Computed values

The initial uptake of HfCl4 after the inhibitor pentanenitrile (100 Pa; a full layer wherever it stays) on bare W(110) vs. a-SiO₂ (4.1 OH/nm²) (precursor pressure at the surface 10 Pa) was studied in transition-state theory on rev-vdW-DF2//r2SCAN+rVV10 (no better than guessing on published processes) (remark: this method missed its lab check on sticking probabilities; first steps on ideal surfaces, not a film's selectivity; one patch of a glass that a learned potential made; the limits are for a further step that takes 1 s or no time; the slab has a lower form; this approach missed its lab check on selectivity; uptake on W(110) is rough), where its lower limit of log10 of the uptake-rate ratio W(110)/SiO₂ at 150 °C equals -9.9, its lower limit of log10 of the uptake-rate ratio W(110)/SiO₂ at 250 °C equals -11.1, its lower limit of log10 of the uptake-rate ratio W(110)/SiO₂ at 350 °C equals -11.5, its upper limit of log10 of the uptake rate on W(110) over that on SiO₂ at 150 °C equals -4.9, its upper limit of log10 of the uptake rate on W(110) over that on SiO₂ at 250 °C equals -4.6 and its upper limit of log10 of the uptake rate on W(110) over that on SiO₂ at 350 °C equals -4.1.